Simulation summary

1. bare AlN(10-10), B atom (in BF2; bonded to 2 F, and to N of the surface) of reacted BF3 (split into BF2 (on Al and N) and F (on Al)), coverage 1.08 per nm²: PBEsol ΔSCF on r2SCAN+rVV10 geometries (remark: not checked against measurements; other products may be lower; less sure, as electrons probably drifted into a level that the hole pulls down) B 1s BE shift from B with 3 bonded F neighbors in BF3 vapor -3.70 eV
2. hexagonal boron nitride, H-B pair (H_i–B_N), at the measured lattice, charge -1, atom: B with 1 H at 1.21 Å and 3 B at 1.56 to 1.60 Å, part of the defect: PBEsol ΔSCF on r2SCAN geometries (remark: such values missed their lab check, which had only other elements) B 1s core-level shift relative to the perfect crystal -6.52 eV
3. hydroxylated monoclinic HfO2(001) surface (7.6 bridging OH/nm²), B atom (in B2H6; bonded to 3 H, and to O of the surface) of reacted B2H6 (rearranged), adsorption density 0.95 nm⁻²: HSE06 ΔSCF on r2SCAN+rVV10 geometries (remark: not checked against measurements; other products may be lower) ΔBE(B 1s) vs. B bonded to 4 H and B in B2H6(g) -1.81 eV
4. diamond-cubic Ge [Fd-3m], B on Ge's site next to Sb on Ge's site, at the measured lattice, charge 0, atom: B with 3 Ge at 2.14 Å and 1 Sb at 2.33 Å, part of the defect: r2SCAN ΔSCF (remark: such values missed their lab check, which had only other elements; one k-point can split like atoms by about 0.3 eV) ΔE_B(B 1s) relative to B_Ge (q = -1) 0.45 eV, B 1s initial-state CLS vs. B_Ge (q = -1) 0.46 eV, final-state contribution to the B 1s core-level shift relative to B on the Ge site in charge state -1 -0.01 eV
5. wurtzite BeO [P63mc], B on Be's site next to a vacancy of O, charge +1, atom: B with 3 O at 1.53 Å, part of the defect: HSE06 ΔSCF on r2SCAN geometries (remark: such values missed their lab check, which had only other elements) ΔE_B(B 1s) relative to B_Be (q = +1) -1.87 eV
6. cubic boron arsenide [F-43m], H-As pair (H_i–As_B), charge -1, atom: B with 4 As at 2.05 to 2.07 Å, 5.4 Å from the defect: HSE06 ΔSCF on r2SCAN geometries (remark: such values missed their lab check, which had only other elements; one k-point can split like atoms by about 0.3 eV) B 1s core-level shift relative to the perfect crystal -0.40 eV